DFT results

Crystal & Space group & System & Method & Remark & Result \\
\hline
(100)-oriented AgHg$_{2}$BSe$_{4}$ surface & I-4, no. 82 & 11.5 Å thick layer & r²SCAN & - & mean distance to the nearest neighbour 2.252 Å; distance between the film's outermost nuclei 11.97 Å; shortest distance between two atoms 1.959 Å \\
(100)-oriented TiTa surface & Cmmm, no. 65 & 6.9 Å thick layer & r²SCAN & - & mean distance to the nearest neighbour 2.729 Å; shortest distance between two atoms 2.686 Å \\
(100)-oriented BaAuIn$_{3}$ surface & I4mm, no. 107 & 4.7 Å thick layer & r²SCAN & - & mean distance to the nearest neighbour 2.906 Å; distance between the film's outermost nuclei 3.212 Å; shortest distance between two atoms 2.775 Å \\
M-YTaO4 & C2/c & (110) surface, 9.5 Å film & HSE06 & - & mean distance to the nearest neighbour 1.949 Å; distance between the film's outermost nuclei 8.588 Å; shortest distance between two atoms 1.837 Å \\
(110)-oriented Fe$_{3}$GaAl$_{2}$ surface & P4/mmm, no. 123 & 8.1 Å thick layer & PBEsol & - & mean distance to the nearest neighbour 2.469 Å; distance between the film's outermost nuclei 6.750 Å; shortest distance between two atoms 2.444 Å \\
SrCo4Ge6 & - & (001) film, about 8 Å thick (on the ordered crystal's own axes), with Si for the outermost Ge & PBEsol & - & mean distance to the nearest neighbour 2.348 Å; height between the outermost atoms 7.668 Å; distance from a replaced site to the nearest atom of the rest of the film 2.280 Å \\
(11-20)-oriented Pt$_{2}$Cu$_{3}$Al$_{2}$ surface & R3m, no. 160 & 5.5 Å thick layer & r²SCAN & - & mean distance to the nearest neighbour 2.487 Å; distance between the film's outermost nuclei 4.289 Å; shortest distance between two atoms 2.421 Å \\
(110)-oriented η-Mn$_{3}$N$_{2}$ surface & I4/mmm, no. 139 & 4.0 Å thick layer & r²SCAN & not the ground state & mean distance to the nearest neighbour 1.991 Å; distance between the film's outermost nuclei 2.236 Å; shortest distance between two atoms 1.949 Å \\
(001)-oriented Y$_{5}$Ir$_{2}$ surface & C2/c, no. 15 & 3.5 Å thick layer & r²SCAN & - & mean distance to the nearest neighbour 2.697 Å; distance between the film's outermost nuclei 3.278 Å; shortest distance between two atoms 2.662 Å \\
(110)-oriented Cs$_{2}$MnCl$_{6}$ surface & Fm-3m, no. 225 & 3.6 Å thick layer & HSE06 & - & mean distance to the nearest neighbour 2.547 Å; distance between the film's outermost nuclei 3.240 Å; shortest distance between two atoms 2.287 Å \\
Fe$_{2}$Co$_{3}$ & - & (0001)-oriented slab, ~8 Å thick ({111} of the parent cubic lattice), outermost Co replaced by Ni & PBEsol & - & mean distance to the nearest neighbour 2.328 Å; height between the outermost atoms 6.885 Å; distance from a replaced site to the nearest atom of the rest of the film 2.250 Å \\
ScTiIrNi & F-43m & (110) surface, 4.4 Å film & r²SCAN & - & mean distance to the nearest neighbour 2.486 Å; distance between the film's outermost nuclei 2.747 Å; shortest distance between two atoms 2.446 Å \\
BaSn3 & P63/mmc & (0001) surface, 8.1 Å film & r²SCAN & - & mean distance to the nearest neighbour 3.194 Å; distance between the film's outermost nuclei 5.284 Å; shortest distance between two atoms 3.020 Å \\
NbV4Pt5 & P4/mmm & (101) surface, 10.7 Å film & r²SCAN & - & mean distance to the nearest neighbour 2.561 Å; distance between the film's outermost nuclei 10.10 Å; shortest distance between two atoms 2.335 Å \\
(100)-oriented Sr$_{2}$Sb surface & I4/mmm, no. 139 & 9.9 Å thick layer & r²SCAN & - & mean distance to the nearest neighbour 3.331 Å; distance between the film's outermost nuclei 8.991 Å; shortest distance between two atoms 3.170 Å \\
Ta3Mo5 & I4/mmm & (100) surface, 6.7 Å film & r²SCAN & - & mean distance to the nearest neighbour 2.715 Å; distance between the film's outermost nuclei 4.443 Å; shortest distance between two atoms 2.652 Å \\